DFT results

We ran ωB97X-D3(BJ) on the transition state of the gas-phase ligand exchange AlH(CH3CH(CH3)O)(CH3) + SiH4 → AlH2(CH3CH(CH3)O) + SiH3CH3 (via the spin-singlet route) and found that its Si-C distance (forming bond) is 2.23 Å and its Si-C Mayer bond order (forming bond) is 0.54.